Calculated properties

Within PET-OMAD-S (machine-learned potential), Nb2Ti3CN4 in R3m, No. 160 ([0001] axis strained uniaxially by +1%) is found to have a V/N of 10 A^3/atom. InScY6N8 in C2/m, No. 12 was studied in PET-OMat-S (machine-learned potential), where its formation energy equals -1.5 eV per atom. Within PET-MAD-S 1.6 (machine-learned potential), Al2In4P5Sb in Cm, No. 8 is found to have a wavenumber of the lowest-lying optical phonon at the Brillouin zone centre (negative if imaginary) of 35.42 cm^-1. Within HSEsol, Hg5CoO6 in P3m1, No. 156 is found to have a maximum spin magnetic moment on a single atom of 2.666 μ_B.